{"compound": "monoclinic zirconia", "space_group": "P2₁/c", "system": "Zr-site Sc neighboring Zr-site Al, charge -1, spin 1/2, about C1 symmetry, nucleus: O with 1 Al at 1.86 Å and 2 Zr at 2.04 to 2.16 Å, 2.66 Å from the atom with the most spin", "method": "PBEsol on HSE06 geometries", "remark": "this charge is never the stable one", "¹⁷O isotropic hyperfine coupling constant [MHz]": -6.30, "anisotropic part b of the ¹⁷O hyperfine interaction (A∥ = a_iso + 2b) [MHz]": -11.7, "nuclear quadrupole coupling constant of ¹⁷O [MHz]": -0.84, "Voronoi spin population of the atom [electrons]": 0.074}
{"compound": "single gold adatom on the germanium (100)-(2×1) surface with one hydrogen atom bonded to every dimer atom", "method": "HSE06//r2SCAN+rVV10", "remark": "the same calculation in r2SCAN+rVV10 missed its lab check on barriers; the adatom is metastable, as it's lower once it enters or rearranges the surface; it may sink or react before it hops; it has partly or wholly broken a bond of the surface", "lowest hopping diffusion barrier [eV]": 0.820, "hopping diffusion barrier along the second easiest direction [eV]": 0.943}
{"compound": "GaN (gallium nitride)", "system": "N-site P neighboring Ga-site B, charge 0, Cs symmetry, local vibrational mode: the 3rd highest of 7, mostly of atoms other than the defect's B, in a phonon gap", "method": "r²SCAN", "remark": "its lab check passed, but had no case like this", "harmonic wavenumber ν̃ [1/cm]": 469, "harmonic LVM frequency for ¹⁰B instead of ¹¹B at the defect B site [1/cm]": 470}
{"compound": "inward C diffusion at stepped Rh(211)", "system": "C areal density 1.4 nm⁻², initial state: most stable surface site, final state: most stable subsurface site no deeper than 2.15 Å", "method": "r2SCAN+rVV10 + harmonic transition-state theory on rescaled rev-vdW-DF2 geometries and vibrations", "remark": "the same calculation in rev-vdW-DF2 missed its lab check; the slab may have a lower magnetic state", "lg(k/s⁻¹) at 200 °C": -3.7, "lg(k/s⁻¹) at 300 °C": -0.8, "lg(k/s⁻¹) at 400 °C": 1.2}
{"compound": "Si-terminated NbSi₂(101̄2) with one Nb atom 0.7 Å below the surface replaced by Pd", "method": "r2SCAN+rVV10 on rescaled rev-vdW-DF2 geometries", "remark": "the same calculation in rev-vdW-DF2 missed its lab check on pure metals", "E_f(Pd_Nb) with respect to solid Pd and Nb [eV]": 0.40, "energy of the impurity at this site relative to the same kind of site 4.1 Å deep (negative means more stable here) [eV]": -1.57}
{"compound": "pristine AlN(101̄0)", "system": "band of the C-H stretch of CH3 bonded to N (the 3rd highest in wavenumber of 6 such; one mode per cell) at the reacting site after the step Hf(NMe2)4 → Hf(NMe2)3* + NMe2*, lateral cell size 0.9 nm²", "method": "GGA-PBEsol", "remark": "not checked against measurements; the product may have lower forms", "integrated IR absorption intensity per cell, polarised along the surface normal [km/mol]": 0.6}
{"compound": "ordered Hf₀.₅Zr₀.₅O₂", "space_group": "Pc", "system": "Hf-site Si neighboring Hf-site Sc, polar orthorhombic phase, Hf and Zr in alternate (001) planes, charge 0, spin 1/2, about C1 symmetry, nucleus: Zr with 7 O at 2.01 to 2.50 Å, 2.5 Å from the atom with the most spin", "method": "HSE", "remark": "a lower, rearranged state exists; the isotropic part is numerically unsure by about 3 MHz; the isotropic part lacks core polarization", "isotropic hyperfine parameter a for zirconium-91 [MHz]": 2.40}
{"compound": "a free-standing (101) film of 6 cation layers cut from tetragonal (P42/nmc) HfO2", "system": "indexed on a 3.6 × 3.6 × 5.2 Å cell, with 2 H2O taken up on each face, doped with 2 La for Hf and 1 O vacancy per 45 Å² cell, dopants in the outermost cation layer at the face with the lower vacuum level before doping", "method": "LDA on r2SCAN+rVV10 geometries", "remark": "not checked against measurements; includes the doped film's leaving its phase; includes a lasting rearrangement of the host", "La dissolution energy from hexagonal-phase La₂O₃, with monoclinic HfO₂ as by-product [eV per La]": -0.698}
{"compound": "O₃ adsorbed on fluorinated wurtzite ZnO(0001), with 5.6 bridging F per nm²", "system": "molecular adsorption, coverage 0.92 nm⁻²", "method": "RPBE-D3//r2SCAN+rVV10", "remark": "not checked against measurements; the gap nearly closes, so it's sensitive to the cell and method; the slab has an unscreened polarization field; a bond of the surface opens", "binding energy to the surface (negative if bound) [eV]": -0.62}
{"compound": "4H-silicon carbide", "space_group": "P6₃mc", "system": "C-site Cl neighboring Si-site Be, hk configuration, C(h) and Si(k) sites, total magnetic moment 1 μ_B for q = 0 and 0 μ_B for q = -1", "method": "HSE", "remark": "depends on the cell's size", "offset ΔQ of the potential energy curve minima for charge states 0 and -1 [amu^½ Å]": 1.02, "maximum displacement of any atom between the q = 0 and q = -1 geometries [Å]": 0.14}
{"compound": "MgAl₂O₄ in the amorphous state", "system": "one H2O molecule", "method": "transition-state theory on r2SCAN on r2SCAN+rVV10 geometries", "remark": "not checked against measurements; a learned potential made the glass; for the intact gas, which may also react with the glass; may be too low, as a cell with no path isn't counted; uncertain by an order of magnitude or more; a real film may be far more permeable; in some cells the gas reacts beyond the saddle", "log10 P (P in mol m⁻¹ s⁻¹ Pa⁻¹, dilute gas, 25 °C, median of 2 cells)": -57.9, "log10 P (P in mol m⁻¹ s⁻¹ Pa⁻¹, dilute gas, 200 °C, median of 2 cells)": -42.6, "log10 P (P in mol m⁻¹ s⁻¹ Pa⁻¹, dilute gas, 400 °C, median of 2 cells)": -34.9}
{"compound": "amorphous In-Ga-Zn oxide (In:Ga:Zn = 1:1:4)", "system": "In atom (bonded to 5 O; 2.99 Å from the defect) at an O vacancy (charge 0; the missing O was bonded to 1 In and 2 Zn; nearest metals Zn at 1.6 Å, Zn at 1.7 Å, In at 1.8 Å, Zn at 2.8 Å and In at 3.0 Å)", "method": "HSE06 on r2SCAN geometries", "remark": "such values missed their lab check, which had only other elements; a learned potential made the glass", "C_Q (e²qQ/h) of ¹¹⁵In [MHz]": 209}
{"compound": "clean Nb(110)", "system": "ordered monolayer of the amine C12H27N (R-NH2 → RNH2*, R = dodecyl), grafting density 4.34 molecules/nm², 1 per simulation cell", "method": "rev-vdW-DF2", "remark": "this kind of calculation missed its lab check; such changes were mostly too negative", "work function shift relative to the uncoated surface [eV]": -2.61}
{"compound": "nitrogen on the oxygen site near the interface of a-SiO₂ on a-InGaZnO₄", "system": "within non-crystalline InGaZnO₄, 1.3 Å from interface no. 1", "method": "TASK", "remark": "one site in one model; a metastable level in HSE06; the glass itself may hold the carrier; the same calculation in HSE06 missed its lab check", "Et − Ev (+1/0), a-InGaZnO₄ [eV]": 0.13}
{"compound": "antipolar orthorhombic Pbca ZrO₂ with cation fractions of 6.25% barium and 12.5% niobium", "system": "unstressed, disorder represented by a single Zr₂₆Nb₄Ba₂O₆₄ quasirandom cell", "method": "r2SCAN+rVV10", "remark": "not checked against measurements", "pseudocubic lattice parameter, shortest axis [Å]": 5.060, "intermediate pseudocubic lattice parameter [Å]": 5.116, "longest pseudocubic lattice constant [Å]": 5.291}
{"compound": "gas-phase abstraction Sc(Me-amd)Cp2 + CH3 → Sc(CH3NC(CH2)NCH3)Cp2 + CH4", "system": "Me-amd: N,N'-dimethylacetamidinate", "method": "PW6B95-D3(BJ)//ωB97X-D3(BJ)", "remark": "the same calculation in ωB97M-V missed its lab check on activation energies", "enthalpic barrier at 298 K from infinitely separated reactants along the doublet reaction path [kJ/mol]": 28.8}
{"compound": "1T-SnS₂ (monolayer, free-standing), defect: Si adatom", "method": "r2SCAN+rVV10+SOC", "remark": "depends on the cell's size; at one charge the adatom has sunk in, nearly as a split interstitial; the same atoms are lower as another defect; such values missed their lab check", "(0/1-) CTL above the VBM [eV]": 2.53, "(0/1-) CTL below the CBM [eV]": -0.57, "vacuum-aligned ε(0/-1) [eV]": -4.58}
{"compound": "clean (110)-oriented GaP surface", "system": "reaction NH3(g) → NH2* + H* (dissociative adsorption; NH2 goes to the Ga atom and H to the P atom) at two bonded surface atoms (bare Ga and bare P), periodic cell with a 1.25 nm² cross section", "method": "r2SCAN+rVV10", "Δμz per cell at the TS relative to the surface before reaction (z along the outward normal) [e Å]": 0.19, "change in the supercell dipole normal to the surface (positive outward), products adsorbed vs. before the step [e Å]": -0.01}
{"compound": "NiPr₂⁺ (rearranged structure) + WCl₅⁻ ion-pair channel of electron collisions with WCl₅(NiPr₂) in the gas phase", "method": "PBE0-D3(BJ)//ωB97X-D3(BJ)", "remark": "not checked against measurements", "thermochemical reaction threshold ΔE(0 K) [eV]": 3.18}
{"compound": "1T-PtSe₂ (monolayer, free-standing), defect: Sn adatom", "method": "HSE", "remark": "a charge is only barely stable", "stable defect charge q (EF = midgap) [e]": 0.00, "highest stable charge state [e]": 2, "stable charge state, min. [e]": -1}
{"compound": "AlSc", "space_group": "Pm3̄m", "system": "Nb diffusion by exchange with a vacancy, replacing aluminum, with an aluminum-site vacancy as its partner", "method": "PBEsol on r2SCAN geometries", "remark": "not checked against measurements; the whole cell distorts, so it may depend on the cell's size; an upper bound; activation energies built on it missed their lab check", "3D migration barrier [eV]": 2.75, "highest saddle-point energy for solute jumps, relative to the most stable solute–vacancy pair [eV]": 2.17}
{"compound": "homogeneous gas reaction in which RhHCl₂ and SiH₄ swap ligands to yield RhH₂Cl and SiH₃Cl", "method": "ωB97X-D3(BJ)", "internuclear separation of the reacting Rh–Cl bond in the first reactant [Å]": 2.19, "Rh–Cl Mayer bond order in the first reactant (reacting bond)": 1.07, "q(Rh) (Hirshfeld, reactant 1) [e]": 0.44, "R_Si–H (reacting bond in reactant 2) [Å]": 1.48, "MBO(Si–H) for the reacting bond in the second reactant": 0.96, "Si Hirshfeld charge (reactant 2) [e]": 0.29}
{"compound": "dissociation of adsorbed cyclo[CH(CH₃)CH₂CH₂CH₂CH₂] into adsorbed cyclo[C(CH₃)CH₂CH₂CH₂CH₂] and adsorbed H on the Al-terminated D023 ZrAl₃(110) slab", "method": "optB88-vdW//rev-vdW-DF2", "remark": "the same calculation in rev-vdW-DF2 missed its lab check", "activation energy from the adsorbed reactant [eV]": 1.45, "saddle-point energy with respect to the gaseous reactant [eV]": 0.87}
{"compound": "bond-breaking step CH₃OH* → CH₃O* + hydrogen adatom on ruthenium (101̄5) with a preadsorbed C₂H₅ density of 5.9 nm⁻²", "system": "simulation cell of 1.35 nm² in the surface plane", "method": "RPBE//rev-vdW-DF2", "remark": "the layer has a lower arrangement that the search missed; the search may have missed a lower arrangement of the layer; any barrier to entering the layer is left out", "saddle-point energy with respect to the gaseous reactant [eV]": 1.52}
{"compound": "Al at the Si site near the SiO₂-on-Al₀.₂₅Ga₀.₇₅N polar-face interfaces", "system": "interface 2, Al₀.₂₅Ga₀.₇₅N (0001̄) (N face)/amorphous SiO₂, d = 5.7 Å into the SiO₂, site bonded to 4 O atoms", "method": "r²SCAN", "remark": "one site in one model; one charge is only metastable; the same calculation in HSE06 missed its lab check", "energy of the +1/0 transition level relative to the valence-band edge of Al₀.₂₅Ga₀.₇₅N [eV]": -0.55}
{"compound": "5-atom Re cluster on the Cu(111) surface", "system": "putative global minimum, unreacted with the surface", "method": "GGA-PBEsol", "remark": "the same calculation in r2SCAN+rVV10 missed its lab check", "energy per atom to break the cluster up completely into isolated adatoms on the surface [eV]": 2.93, "E_(N−1) + E1 − EN (adsorbed clusters and isolated adatom) [eV]": 3.25, "per-atom energy with the bulk metal as zero [eV]": 2.53, "average energy per atom needed to remove all atoms of the cluster from the surface to vacuum as free atoms [eV]": 6.26, "dissociation energy into adsorbed 3-atom and 2-atom clusters [eV]": 4.12}
{"compound": "TaN (tantalum nitride)", "space_group": "P6̄m2", "system": "free-standing 3.05 nm thick (10-10) film, asymmetric slab of 24 atomic layers, Ta-terminated top surface", "method": "PBEsol on rescaled r2SCAN geometries", "remark": "this method missed its lab check on elements' work functions", "mean work function φ (upper and lower surfaces) [eV]": 5.45}
{"compound": "rutile GeO2 (P42/mnm) with Sn on 6.25% of the Ge sites (2.2×10²¹ cm⁻³)", "system": "periodic array of neutral dopants, at the undoped r2SCAN lattice, no spin-orbit coupling", "method": "r²SCAN", "remark": "the same calculation in HSE06 missed its lab check", "calculated shift in bandgap energy from the undoped to the doped crystal (host-like band edges) [eV]": 0.145}
{"compound": "bare anatase (101) face of TiO₂", "system": "band of the symmetric Mo-O stretch of O bonded to Mo and Ti (one mode per cell) at the reacting site after the step MoO2Cl* → MoO2* + Cl* (earlier: MoO2Cl2 dissociates at its bond to Cl), lateral cell size 1.2 nm²", "method": "r2SCAN+rVV10", "remark": "such values missed their lab check in r2SCAN+rVV10; the product may have lower forms", "band position (harmonic approximation) [1/cm]": 845}
{"compound": "gaseous CrO2H(OiPr)", "system": "name: hydrido(isopropoxo)dioxochromium", "method": "binary-encounter-Bethe (BEB) theory on G0W0 levels//ωB97X-D3(BJ)", "remark": "not checked against measurements", "peak electron-impact total ionization cross section (TICS) [Å²]": 16.5, "energy of the electron-impact ionisation cross-section maximum [eV]": 88}
{"compound": "gaseous RhCl(PF3)2", "system": "name: chlorobis(trifluorophosphine)rhodium", "method": "binary-encounter-Bethe (BEB) theory on G0W0 levels//ωB97X-D3(BJ)", "remark": "not checked against measurements", "Maxwellian electron-impact ionization rate coefficient at Te = 2 eV [m³/s]": 4.7e-16, "Maxwellian electron-impact ionization rate coefficient at Te = 3 eV [m³/s]": 3.7e-15, "Maxwellian electron-impact ionization rate coefficient at Te = 5 eV [m³/s]": 2.3e-14, "Maxwellian electron-impact ionization rate coefficient at Te = 10 eV [m³/s]": 1.3e-13}
{"compound": "bare HfO₂(1̄11) in the monoclinic phase", "system": "reaction WF6 → WF5* + F* (dissociative adsorption), 1.31 nm² slab cell", "method": "RPBE//r2SCAN+rVV10", "remark": "r2SCAN+rVV10 missed its lab check on barriers", "activation barrier relative to the adsorbed state [eV]": 0.27, "transition-state energy relative to the separated reactants [eV]": -0.52, "reverse activation energy [eV]": 0.46}